formula; space group; system; functional; remark; result
YLuH2O2S2; Pm, no. 6; -; PBEsol; -; harmonic mean of the directional hole effective masses 0.953 m₀
carbon dioxide (CO2); P4_2/mnm, no. 136; at 1.5 GPa; optB88-vdW; doubtful; harmonic mean of the directional hole effective masses 2.424 m₀
SrCaY4O8; F-43m, no. 216; -1.6% biaxial strain in the (001) plane; r²SCAN; doubtful; harmonic mean of the directional hole effective masses 1.567 m₀
ScInAlN3; P3m1; +1.2% uniaxial strain along [0001]; r²SCAN; -; "harmonic mean of the directional hole effective masses 0.559 m₀; strain energy per atom 0.870 meV atom⁻¹; applied uniaxial stress (σ > 0 for tension) 1.927 GPa"
Pb4MgS3Se2; I4mm, no. 107; +3% shear strain between [100] and [001]; AM05; doubtful: the cells may differ in a second way, such as a distortion that only some of them made, so their differences needn't come from the stated change; harmonic mean of the directional hole effective masses 0.279 m₀
Rb2K2CdBi2; R-3m, no. 166; -1% biaxial strain in the (10-10) plane; PBEsol; doubtful; harmonic mean of the directional hole effective masses 1.134 m₀
GaBN2; P-6m2, no. 187; at 1 GPa; TASK; doubtful; harmonic mean of the directional hole effective masses 0.511 m₀
BaSrScNbO6; R3, no. 146; -; AK13; doubtful; harmonic mean of the directional hole effective masses 2.632 m₀
C3H9In; P4_2/n, no. 86; -; r²SCAN+D3(BJ); doubtful; harmonic mean of the directional hole effective masses 2.793 m₀
naphthalene (C10H8); -; at 0.5 GPa; rVV10; -; harmonic mean of the directional hole effective masses 2.256 m₀
ScIn2GaN4; Cmmm, no. 65; -; HLE16; doubtful; harmonic mean of the directional hole effective masses 0.733 m₀
chromium diphosphide (CrP2); P6_3/mmc, no. 194; -; MS2; -; harmonic mean of the directional hole effective masses 0.689 m₀
C6H22Br4N2Sn; P-1; at 3 GPa; vdW-DF-cx; -; harmonic mean of the directional hole effective masses 2.186 m₀
SeO3; P-421c; at 2 GPa; rev-vdW-DF2; doubtful; harmonic mean of the directional hole effective masses 6.466 m₀
CdZrSi2O7; C2, no. 5; -4.5% uniaxial strain along [100]; PBEsol; doubtful; harmonic mean of the directional hole effective masses 1.936 m₀
Cs2KInH4; Cm, no. 8; -; EV93; -; harmonic mean of the directional hole effective masses 0.566 m₀
Na3MoO4; I-42m, no. 121; -; TM; doubtful; harmonic mean of the directional hole effective masses 4.219 m₀
carbon diselenide (CSe2); P4_2/mnm, no. 136; at 4.5 GPa; GLLB-SC; doubtful; harmonic mean of the directional hole effective masses 0.493 m₀
Rb2Se5; C2/m, no. 12; on the lattice of K2Se5; PBEsol; -; harmonic mean of the directional hole effective masses 0.403 m₀
silver tetracyanoborate (AgBC4N4); P-43m, no. 215; +0.8% uniaxial strain along [001]; PBEsol; doubtful; harmonic mean of the directional hole effective masses 3.893 m₀
SrGeH6; Fm-3m, no. 225; -; r²SCAN-L; doubtful; harmonic mean of the directional hole effective masses 0.947 m₀
Rb2Li2ZrS4; P1, no. 1; -; PBEsol; doubtful; harmonic mean of the directional hole effective masses 4.206 m₀
Cd2ZnSSe2; Cmc21; +2.4% uniaxial strain along [100]; r²SCAN; -; "harmonic mean of the directional hole effective masses 0.355 m₀; strain energy per atom 2.298 meV atom⁻¹; applied uniaxial stress (σ > 0 for tension) 1.289 GPa"
BaAsTe2F; C2/m, no. 12; -; r²SCAN-L; doubtful: the gap is so narrow that the bands may be inverted; harmonic mean of the directional hole effective masses 1.177 m₀
C14H14Cl2N2OZn; P-1, no. 2; at 2 GPa; rVV10; doubtful: the cell isn't fully relaxed; harmonic mean of the directional hole effective masses 1.854 m₀
Mg3Zn5S6Se2; P3m1; -; PBEsol; -; harmonic mean of the directional hole effective masses 0.443 m₀
CuAl2PS2; I-4m2, no. 119; -; TASK; -; harmonic mean of the directional hole effective masses 0.972 m₀
thiourea phase I (CH4N2S); -; -; rVV10; doubtful; harmonic mean of the directional hole effective masses 1.436 m₀
CsK2Cu3C6; C2/m, no. 12; -; r²SCAN; -; harmonic mean of the directional hole effective masses 1.004 m₀
Al6N5As; R3, no. 146; -1% biaxial strain in the (0001) plane; r²SCAN; -; "harmonic mean of the directional hole effective masses 0.875 m₀; strain energy per atom 3.162 meV atom⁻¹; ⟨σ∥⟩ (tension positive) -4.112 GPa"
MgHgCdTe3; P3m1, no. 156; -; r²SCAN; -; harmonic mean of the directional hole effective masses 0.204 m₀
Al2TiO5; Pnnm; +3% biaxial strain in the (010) plane; r²SCAN; doubtful; harmonic mean of the directional hole effective masses 3.347 m₀